the gas-phase dissociation BF2Cl → BF2 + Cl; CCSD(T)//ωB97X-D3(BJ) (remark: not checked against measurements); energy required to break the bond at T = 0 K 5.21 eV
neutral V atom interacting with a neutral Ni atom in vacuum, most stable electronic state found, E = 0 for the dissociated atoms; scalar-relativistic LDA (remark: not checked against measurements); E<sub>int</sub> at R = 1.8 Å -3.634 eV; E<sub>int</sub> at R = 2 Å -3.889 eV
bare MgO(100), In atom (bonded to 3 C, and to O of the surface) of intact adsorbed InMe3, coverage 0.71 per nm²; r2SCAN ΔSCF on r2SCAN+rVV10 geometries (remark: its lab check passed, but had no case like this; its calibration, in a metal, may not carry over); In 3d5/2 binding energy (referenced to the vacuum level of the adsorbate-free surface, calibrated to one measured line) 448.48 eV
H-terminated Si(001)-(2×1) with rebonded SB steps, reaction BH3(g) + H* → BH2* + H2(g) (exchange with a surface group; the two bonds swap partners) at a surface Si atom that is rebonded to a step, A = 4.73 nm² per surface cell; ωB97M-V//r2SCAN+rVV10 with a CCSD(T) cluster correction (remark: not checked against measurements; a higher saddle may lie on the way; the saddle covers only a later part of the step); activation energy from the adsorbed state 0.58 eV; transition-state energy relative to the separated reactants -0.01 eV